Within HSE06 hybrid DFT, an N dangling bond (backed by two Ga and one Al) near the interface of Si3N4 on the polar faces of Al0.25Ga0.75N (1.0 Å into the Al0.25Ga0.75N from interface 2, the N face, (000-1), of Al0.25Ga0.75N against Si3N4) (remark: one site in one model; a metastable level; the defect moves or rebonds away from this site; a nearby site is lower; a lower state of another sort isn't counted; this method failed its lab check on Si and SiC; includes rebonding) is found to have a vertical level above valence band of Al0.25Ga0.75N (charge 0 to -1) of 2.18 eV, a vertical level above valence band of Al0.25Ga0.75N (charge -1 to 0) of 0.80 eV and a mass-weighted displacement ΔQ between the charge states (0/-1) of 5.0 amu^½ Å.